Computed values

clean Ir(111), ordered monolayer of the carboxylic acid C3H6O2 (R-COOH → RCOO* + ½ H2, R = ethyl), areal density 5.24 nm⁻², 1-molecule supercell by r2SCAN+rVV10 on rev-vdW-DF2 geometries (remark: this kind of calculation missed its lab check; such changes were mostly too negative) -> work-function modification Δϕ due to the coating -2.27 eV
AlH3(N(CH3)3) adsorbed on Rh(111) precovered with 1.9 acac per nm², 1.57 nm² cell, acac: acetylacetonate by rev-vdW-DF2 (remark: it may split as it lands) -> net atoms-in-molecules (AIM) charge of the adsorbate 1.20 e, ΔWF on adsorption -0.96 eV, highest harmonic wavenumber of the adsorbate 3044 1/cm
ZrSi2 [Cmcm], Ni migration by the interstitial mechanism, axes c < a < b by optB86b-vdW on r2SCAN geometries (remark: not checked against measurements) -> in-plane migration barrier, (010) plane 3.02 eV, upper bound on the migration barrier for three-dimensional diffusion 4.21 eV, highest saddle-point energy along the Ni diffusion path relative to bulk Ni 2.07 eV
Al2O3(1-102) (α phase, clean surface), etch step Cl2(g) → Cl (on 1 Al) + Cl (on 1 O) (Cl2 breaking its Cl-Cl bond), computational cell spanning 1.22 nm² in the surface plane by r2SCAN+rVV10 -> ΔE_ZPE, adsorbed reactant to TS -0.02 eV, ΔZPE (separated reactants → TS) 0.00 eV, zero-point contribution to the adsorption energy of the reactant 0.02 eV, ZPE correction to the reaction energy (separated reactants → product) 0.01 eV
hexagonal La2O3 [P-3m1], Al on La's site next to F on O's site, charge 0, spin 1/2, on the O site with 6 La at a mean 2.73 Å, about C1 symmetry, nucleus: F with 5 La at 2.56 to 2.91 Å and 1 O at 2.94 Å, part of the defect, 2.72 Å from the atom with the most spin by DD-PBE0 on HSE06 geometries (remark: the cell is far too small for this state) -> Fermi contact hyperfine constant for ¹⁹F 5.65 MHz, ¹⁹F dipolar hyperfine coupling T (A∥ = A_iso + 2T) 0.40 MHz, integrated spin magnetization in the atom's Voronoi volume 0.002 electrons
the gas-phase dissociation ZnEt(iPr) → Zn(iPr) + C2H5 by CCSD(T)//ωB97X-D3(BJ) (remark: not checked against measurements) -> ΔE_diss(0 K) 2.85 eV
cubic niobium carbide [Fm-3m], vacancy-mediated platinum diffusion, Nb-site substitutional–vacancy pair, vacancy also on the Nb site by PBEsol on r2SCAN geometries (remark: not checked against measurements; the ideal crystal is unstable in this method; activation energies built on it missed their lab check) -> migration barrier in all three dimensions 3.76 eV, highest transition-state energy among the impurity hops, referenced to the ground-state impurity–vacancy complex 3.76 eV
wurtzite gallium nitride [P63mc], zinc-sulfur pair (Zn_Ga–S_N), ground-state configuration in each charge state by DD-r2SCAN (remark: not checked against measurements) -> lowest eigenvalue of the elastic dipole tensor in charge state 0 (positive for lattice expansion) 16.2 eV, P2 (q = 0), elastic dipole tensor eigenvalue with P1 ≤ P2 ≤ P3 (positive for expansion) 17.1 eV, largest eigenvalue of the defect force-dipole tensor at charge 0 (positive when the defect expands the lattice) 17.8 eV
solid Zr(C12H24N3)2Cl2 (C12H24N3 has SMILES CC(C)N=C([N-]C(C)C)N1CCCCC1), molecular crystal, space group P-1, 2 formula units per primitive cell, hypothetical packing copied from the Ti analogue by PBE0-D4//rev-vdW-DF2 (remark: the same calculation in rev-vdW-DF2 missed its lab check on differences between like compounds) -> static sublimation energy without vibrational contributions 150.3 kJ/mol, sublimation enthalpy at 298 K from the static energy with a −2RT correction 145.3 kJ/mol, ΔE_disp (D4 part of the static sublimation energy) 158.8 kJ/mol
amorphous InGaZnO4 quenched at 270 K/ps, O atom (neighbours Zn at 1.93 Å (which has 3 O), Zn at 2.02 Å (4 O), In at 2.10 Å (5 O), In at 2.25 Å (6 O); 2.25 Å from the defect) at an O vacancy (charge +2; the missing O was bonded to 1 In and 3 Zn; nearest metals Zn at 1.9 Å, Zn at 2.1 Å, In at 2.6 Å, Zn at 2.9 Å and Ga at 3.3 Å) by r2SCAN with a full core hole (remark: such values missed their lab check; a learned potential made the glass; includes a lasting rearrangement of the glass) -> chemical shift of the O K absorption edge onset vs. the same atom with the defect absent 0.40 eV, O K-edge NEXAFS centroid shift referenced to the same atom without the defect 0.36 eV
amorphous Ga-Zn oxide (Ga:Zn = 2:1), Ga atom (neighbours O at 1.83, 1.87 and 1.91 Å; H at 1.65 Å; nearest metal Zn at 2.89 Å; 1.65 Å from the defect) at an O vacancy holding one H (charge -1; as H on metal; the missing O was bonded to 2 Ga and 1 Zn; nearest metals Ga at 1.4 Å, Zn at 1.8 Å, Ga at 2.2 Å, Ga at 3.1 Å and Ga at 3.2 Å) by HSE06 on r2SCAN geometries (remark: such values missed their lab check; a learned potential made the glass; metals trap two of the electrons) -> C_Q(⁷¹Ga) 26.6 MHz, EFG asymmetry parameter η 0.59
Ta(NMe2)5 adsorbed on hydroxylated bixbyite In2O3(111), with 3.4 bridging OH per nm², coverage 0.56 per nm², intact by r2SCAN+rVV10 (remark: the gap nearly closes, so it's sensitive to the cell and method; a bond of the surface opens) -> shortest bond from adsorbate Ta to surface O 2.20 Å, shortest hydrogen bond donated by surface O-H groups, H···N distance 1.91 Å, largest Ta-N bond length change, adsorbed minus free molecule 0.077 Å, largest C-N bond length change, adsorbed minus free molecule -0.024 Å, largest C-H bond length change, adsorbed minus free molecule 0.024 Å